Simulation summary

InAl3As4 (indium aluminum arsenide) [Amm2] by GW (G0W0@PBE) => calculated band gap 1.74 eV